Within r²SCAN, MnCo2Al5 (space group I4/mmm, #139) is found to have a theoretical band gap of 0.00 eV. Sn3Ge3Se5Te (space group P4mm, #99) (+1.6% (001) biaxial strain) was studied in SOGGA11, where its volume equals 24.7 Å³/atom. Within HSE06@PBE, Cs3Cl2Br (space group P-6m2, #187) (+0.8% axial strain in the [0001] direction) is found to have a theoretical band gap of 5.67 eV. Within DFT-LDA, MnCr2O8 (space group P-3) (spins up-up-down) is found to have a net moment of 0.09 μB/atom.